DFT results

r2SCAN run on Cu3Ag in P4/nmm finished: real part of the dielectric function at 633 nm = -12, imaginary dielectric function ε_2(633 nm) = 6.8
r2SCAN run on Ca2InSn in P4/mmm finished: real part of the dielectric function at 633 nm = -11, imaginary dielectric function ε_2(633 nm) = 9.8
r2SCAN run on YPd5Sn2 in Immm finished: real part of the dielectric function at 633 nm = 0.31, imaginary dielectric function ε_2(633 nm) = 17
r2SCAN+rVV10 run on Y2ScSb3 in C2/m finished: real part of the dielectric function at 633 nm = 8.1, imaginary dielectric function ε_2(633 nm) = 13
r2SCAN run on Sc3Ni2Si3 in Cmcm finished: real part of the dielectric function at 633 nm = 3.6, imaginary dielectric function ε_2(633 nm) = 17
r2SCAN run on PdCu2Zn in P4/mmm finished: real part of the dielectric function at 633 nm = -14, imaginary dielectric function ε_2(633 nm) = 18
r2SCAN run on Cu3Au2Zn8 in Cmmm finished: real part of the dielectric function at 633 nm = -23, imaginary dielectric function ε_2(633 nm) = 11
r2SCAN run on Li2As in P-62c finished: real part of the dielectric function at 633 nm = 9.0, imaginary dielectric function ε_2(633 nm) = 3.8